HSE06 predicts that Br_S in a sheet of ordered MoS0.5SeTe0.5 (16.7% Br-doped) (remark: doubtful: the cells may be in different spin or electronic states, so their differences needn't come from the stated change) has a calculated widest gap near the Fermi level of 1.546 eV and a calculated gap between filled and empty levels of 0.000 eV. GFN1-xTB (tight binding) predicts that neutral V_Si (site 5 of 5) in Ge1 Si5 (P-6m2, #187) (cell size N_atoms = 48) (remark: doubtful: the cell, or its vacuum, may be too small for this result) has a calculated widest gap near the Fermi level of 0.247 eV and a calculated gap between filled and empty levels of 0.247 eV. LDA predicts that Br1 H2 I1 Sr2 (P4mm, #99) has a calculated widest gap near the Fermi level of 3.271 eV and a calculated gap between filled and empty levels of 3.271 eV. HSE06 gives stannite-type Cu2ZnSiTe4 a calculated widest gap near the Fermi level of 1.134 eV and a calculated gap between filled and empty levels of 1.134 eV. When it is measured, the band gap is 1.47 eV (stannite, 300 K, direct). r²SCAN predicts that a neutral Sc interstitial in Y3Sc5N8 (C2/m) (32-atom cell) has a calculated widest gap near the Fermi level of 0.851 eV and a calculated gap between filled and empty levels of 0.000 eV. PBEsol gives In_Al (site 6 of 7) in Al7 As2 P5 (Cm, #8) (sublattice concentration 1/21) a calculated widest gap near the Fermi level of 1.349 eV and a calculated gap between filled and empty levels of 1.349 eV. r²SCANh gives P_O (next to 1 In and 2 Ta) in wolframite indium tantalate (6.25% P-doped) a calculated widest gap near the Fermi level of 1.765 eV, a calculated gap between filled and empty levels of 1.765 eV, a net spin moment of the cell of 1 μB and a largest spin moment on one atom of 0.340 μB. HSE06 predicts that Bi_Te (site 1 of 5) in Se2 Te5 Zn7 (Cm, #8) (sublattice concentration 1/15) has a calculated widest gap near the Fermi level of 0.937 eV and a calculated gap between filled and empty levels of 0.000 eV.